1. clean β-Si3N4(0001) surface, F atom (bonded to S; one of 5 alike) of intact adsorbed SF6, at a coverage of 0.67/nm²: r²SCAN+rVV10 (remark: the surface is metastable, as it has a lower form; at best metastable, as a reacted form is lower) F–S bond length 1.55 Å, height above the topmost non-hydrogen atom of the adsorbate-free surface 2.1 Å